r2SCAN+rVV10 run on amorphous silicon oxycarbide with 9% C and no H (modelled as Si42C10O64), one HF molecule, at one cell's bottleneck, in a ring of 13 Si, 1 C and 12 O atoms, centred 2.87 Å from the nearest atom of the undisturbed glass, closest contact H to O 2.29 Å (remark: not checked against measurements; the glass is a bond-switching model; for the intact gas, which may also react with the glass; a lower path may be missing) finished: permeation barrier (highest point on the lowest-barrier path through the glass, relative to the free gas) = -0.27 eV, diffusion barrier (highest point on the lowest-barrier path through the glass, relative to the lowest-energy site) = 0.30 eV, ZPE correction to the permeation barrier = 0.03 eV
PBE0-D3(BJ) on r2SCAN+rVV10 geometries run on amorphous SiBCN with 8 at.% H (Si28B24N54C8H10 model), one H2 molecule, at the bottleneck of a single glass model, ring made of 5 Si, 2 B and 7 N, centered 1.68 Å from the nearest atom of the undeformed glass, closest gas–glass pair H–H at 1.81 Å (remark: not checked against measurements; the glass is a bond-switching model; for the intact gas, which may also react with the glass) finished: permeation barrier (highest point on the lowest-barrier path through the glass, relative to the free gas) = 0.27 eV, diffusion barrier (highest point on the lowest-barrier path through the glass, relative to the lowest-energy site) = 0.46 eV
PBE0-D3(BJ) on r2SCAN+rVV10 geometries run on amorphous-phase TiO2, one Ne atom, at the migration bottleneck of one glass model, inside a ring with 4 Ti and 4 O members, centred 0.99 Å from the nearest atom before gas insertion, tightest contact 2.19 Å from guest Ne to host O (remark: not checked against measurements; a learned potential made the glass; bonds of the glass change) finished: permeation barrier (highest point on the lowest-barrier path through the glass, relative to the free gas) = 2.79 eV, diffusion barrier (highest point on the lowest-barrier path through the glass, relative to the lowest-energy site) = 2.48 eV
r2SCAN on r2SCAN+rVV10 geometries run on phosphosilicate glass (P/Si molar ratio 0.125, simulated as Si32P4O74), one Cl2 molecule, closest guest–host pair Cl···O at 2.73 Å, in one cell's bottleneck centred 2.1 Å from the nearest atom of the glass without the guest (remark: not checked against measurements; the glass is a bond-switching model; what the saddle joins is unconfirmed; the top is approximate, as no saddle converged) finished: permeation barrier (highest point on the lowest-barrier path through the glass, relative to the free gas) = 1.56 eV, diffusion barrier (highest point on the lowest-barrier path through the glass, relative to the lowest-energy site) = 1.65 eV
rev-vdW-DF2 on r2SCAN+rVV10 geometries run on amorphous SiOCN with 11% H (modelled as Si40O40N18C10H14), one Ne atom, at one cell's bottleneck, in a ring of 9 Si, 6 N and 3 O atoms, centred 1.61 Å from the nearest atom of the undisturbed glass, closest contact Ne to H 1.99 Å (remark: not checked against measurements; the glass is a bond-switching model) finished: permeation barrier (highest point on the lowest-barrier path through the glass, relative to the free gas) = 0.43 eV, diffusion barrier (highest point on the lowest-barrier path through the glass, relative to the lowest-energy site) = 0.54 eV
PBE0-D3(BJ) on r2SCAN+rVV10 geometries run on bond-switching model of amorphous SiO2 at normal density, one H2O molecule, at the migration bottleneck of one glass model, inside a ring with 8 Si and 8 O members, centred 2.4 Å from the nearest atom before gas insertion, tightest contact 1.85 Å from guest H to host O (remark: not checked against measurements; the glass is a bond-switching model) finished: permeation barrier (highest point on the lowest-barrier path through the glass, relative to the free gas) = 0.11 eV, diffusion barrier (highest point on the lowest-barrier path through the glass, relative to the lowest-energy site) = 0.59 eV
r2SCAN+rVV10 run on glassy SiO_x at x = 1.5 (Si44O66 structural model), one H2O molecule, at the migration bottleneck of one glass model, inside a ring with 8 Si and 6 O members, centred 2.11 Å from the nearest atom before gas insertion, tightest contact 1.64 Å from guest H to host O (remark: not checked against measurements; the glass is a bond-switching model) finished: permeation barrier (highest point on the lowest-barrier path through the glass, relative to the free gas) = 0.45 eV, diffusion barrier (highest point on the lowest-barrier path through the glass, relative to the lowest-energy site) = 1.10 eV, ZPE correction to the permeation barrier = 0.12 eV
rev-vdW-DF2 on r2SCAN+rVV10 geometries run on porous OSG low-k dielectric (SiCOH) with Si:CH3 = 3:2 (represented by Si27C18O45H54), one Kr atom, closest guest–host pair Kr···H at 2.92 Å, in one cell's bottleneck centred 2.56 Å from the nearest atom of the glass without the guest (remark: not checked against measurements; the glass is a bond-switching model) finished: permeation barrier (highest point on the lowest-barrier path through the glass, relative to the free gas) = -0.07 eV, diffusion barrier (highest point on the lowest-barrier path through the glass, relative to the lowest-energy site) = 0.17 eV